DFT results

HSE06 on r²SCAN geometries gives an H atom (of a hydroxyl; nearest O at 0.969 and 2.18 Å; its O has Ga at 1.95 Å (which has 4 O), In at 2.24 Å (6 O), In at 2.57 Å (5 O)) at interstitial H (charge +1; as a hydroxyl; nearest metals Ga at 2.5 Å, In at 2.6 Å, In at 2.8 Å, Zn at 2.8 Å and Ga at 2.8 Å) in amorphous InGaZnO4 (remark: such values missed their lab check, which had only other elements; a learned potential made the glass) a ²H C_Q of 0.291 MHz and an electric field gradient asymmetry parameter of 0.03.
PBEsol + Landauer transport predicts that Co solute at the (112̄2)[11̄00] STGB in hcp Ru (replacing Ru, 4.23 solute atoms per nm²) (remark: the same calculation in r2SCAN missed its lab check on pure metals' clean boundaries; the functionals differ widely on the added resistance; what a magnetic solute adds depends strongly on the functional; the functionals differ on the solute's moment; may not be converged; its magnetic state is unsure) has a change in specific resistance relative to the clean grain boundary of 0.049 fΩ m², a resistance-area product of 0.442 fΩ m², a mean electron reflection probability of 42.5 % and an areal Landauer conductance of 0.9608 ×10¹⁵ S/m².
rev-vdW-DF2 gives the reaction Me-amd* → CH3NC(CH3)NCH2* + H* on Al-terminated RuAl(100) (Me-amd: N,N'-dimethylacetamidinate) (remark: this method missed its lab check) an Ea from the adsorbed reactant of 1.59 eV.
r²SCAN+rVV10 gives one Mn atom on free-standing monolayer 1T-PtS2 with one S vacancy in the upper face (remark: this method missed its lab check) an energy of the transition state for crossing the sheet, with the free atom as zero of -2.05 eV, a formation energy of the pass-through transition state, referenced to bulk Mn of 1.40 eV and a transition-state energy of through-layer migration, adatom on the pristine layer as reference of 0.82 eV.
TASK on r²SCAN+rVV10 geometries predicts that 2H-stacked MoSe₂ (P63/mmc) in which arsenic substitutes for 2.08% of the selenium atoms (impurity density 6.7×10²⁰ cm⁻³) (layered bulk crystal, periodic neutral dopants, pristine r2SCAN+rVV10 cell, no SOC) (remark: not checked against measurements) has a ratio of free-hole concentration to dopant concentration of 1.
HSE06 on r²SCAN geometries predicts that Ge (Fd-3m) doped with 1.56 at.% substitutional Bi (6.8×10²⁰ cm⁻³) (periodic dopants in the neutral charge state, undoped r2SCAN lattice vectors, spin-orbit effects omitted, bottom of the conduction band taken at L) (remark: not checked against measurements) has an electron–dopant coupling strength (RMS matrix element × cell volume, Δk = 0.96 Å⁻¹, 0.02 eV from the CB edge) of 26 eV Å³.
collision-limit rate theory on ωB97M-V//ωB97X-D3(BJ) predicts that the gas-phase ligand exchange TaF5 + Al(CH3)2Cl → TaClF4 + Al(CH3)2F (remark: not checked against measurements; no saddle was found, and the real rate may be far lower; the pair may be trapped as a complex) has a log10 of an upper bound on the high-pressure-limit rate coefficient in cm³ molecule⁻¹ s⁻¹ at 100 °C of -10.4, a log10 of an upper bound on the high-pressure-limit rate coefficient in cm³ molecule⁻¹ s⁻¹ at 200 °C of -10.1, a log10 of an upper bound on the high-pressure-limit rate coefficient in cm³ molecule⁻¹ s⁻¹ at 300 °C of -9.9 and a log10 of an upper bound on the high-pressure-limit rate coefficient in cm³ molecule⁻¹ s⁻¹ at 400 °C of -9.8.
r2SCAN meta-GGA gives an O atom (bonded to 1 In, 1 Ga and 1 Zn; 3.70 Å from the defect) at an O vacancy (charge 0; the missing O was bonded to 1 In, 1 Ga and 1 Zn; nearest metals Ga at 1.4 Å, In at 1.8 Å, Zn at 2.0 Å, In at 3.6 Å and In at 3.8 Å) in a-InGaZnO (In:Ga:Zn = 2:1:1) (remark: not checked against measurements; a learned potential made the glass; with the core hole its sign may differ) an initial-state oxygen 1s core-electron binding energy minus its mean value in the film without defects of -0.23 eV and an initial-state O 1s core-level binding energy shift relative to the same atom in the defect-free structure of 0.04 eV.
HSE06 on r²SCAN geometries gives a Ga atom (bonded to 5 O at 1.87 to 2.17 Å) in non-crystalline Ga₂O₃ (defect-free quenched configuration #4) (remark: such values missed their lab check; a learned potential made the glass) a ⁷¹Ga quadrupolar coupling constant C_Q of -20.3 MHz.
r2SCAN meta-GGA predicts that a single Si vacancy on HfSi₂(001) (C49 structure, Hf/Si termination) (unreconstructed surface) (remark: not checked against measurements; this ideal face wouldn't be stable in equilibrium) has a Vineyard pre-exponential factor of the jump rate across [100] of 38 THz and an imaginary frequency of the transition state across [100] (absolute value) of 2.5 THz.
rev-vdW-DF2 predicts that HCl adsorbed on the Rh(111) surface precovered with 6.0 × 10^14 I atoms/cm² (simulation cell of 1.01 nm² in the surface plane) (remark: this method missed its lab check on clean surfaces; it binds differently on the clean surface) has a coverage-induced change in adsorption energy from the clean surface (positive if weaker) of -0.08 eV.
PBEsol ΔSCF on r²SCAN+rVV10 geometries predicts that a surface Al atom (bonded to 5 Al, and to Cl and Mo of the adsorbate; 1.4 Å above the adsorbate-free surface's top heavy atom; one of 3 alike) beside the adsorbed product of the step MoCl4* → MoCl3* + Cl* (earlier: MoCl5 dissociates at its bond to Cl) on bare Al(111) (coverage 0.91 per nm²) (remark: its lab check passed, but had no case like this; the product may have lower forms) has an Al 2p3/2 core-level binding energy (CLBE, Fermi-level reference, aligned to one measured peak) of 73.07 eV and a binding energy offset of the aluminum 2p3/2 photoemission peak from the substrate's own peak of 0.43 eV.
scalar-relativistic LDA predicts that an isolated pair of neutral Ge and Lu atoms (lowest electronic state found, spin-unrestricted) (remark: unlike r2SCAN's) has a net number of unpaired spins at a separation of 2.4 Å of 1.
RPBE + dilute-defect thermodynamics with r²SCAN vibrations predicts that a Si self-interstitial (Siᵢ) in Ru₂Si (Pnma) (Si-Ru dumbbell on the Ru site, approximately along ⟨001⟩) (remark: not checked against measurements) has a base-10 logarithm of the equilibrium number of defects per lattice site at 400 °C in the stoichiometric compound of -19.2, a log10 ceq (per lattice site) at 400 °C, Ru-rich by 0.2 at.% of -22.1 and a log10 ceq (per lattice site) at 400 °C, Si-rich by 0.2 at.% of -16.3.
ωB97M-V//ωB97X-D3(BJ) gives the gas-phase dissociation Mo(NtBu)2Me⁻ → Mo(NtBu)Me⁻ + NtBu (remark: not checked against measurements; a ground state's spin is unsure) a 0 K dissociation energy of 4.97 eV.
r2SCAN meta-GGA gives Sn segregated to the coincidence interface between Cu(111) and C-terminated 3C-SiC(1̄1̄1̄) (interfacial solute density of one atom per 0.72 nm², 13:9 surface cells in coincidence at 13.9°, SiC side strained by -1.4% and -1.4%) (remark: this method missed its lab check; an idealized interface, with no sites tried inside the SiC) a ΔW_sep per solute atom (Rice-Wang), solute on the Cu fracture surface, negative for embrittlement of -1.21 eV and a ΔW_sep per unit area, solute staying with the Cu slab on separation of -0.27 J m-2.